Calculated properties

formula  space group  functional  result
LaPS4  I4_1/acd, no. 142  r²SCAN+rVV10 shifted to the HSE06 gap  refractive index at long wavelengths 2.32; electronic permittivity 5.37; refractive index at 589 nm 2.42; birefringence at long wavelengths 0.034; birefringence at 589 nm 0.041; Abbe number 18
MgPH  C2, no. 5  r2SCAN  electron density of states mass 1.2 m_e; effective density of conduction states at 300 K 3.2e+19 per cm³; distance to the next conduction band 0.57 eV; hole mass 0.84 m_e; hole density of states mass 2.5 m_e; effective density of valence states at 300 K 9.7e+19 per cm³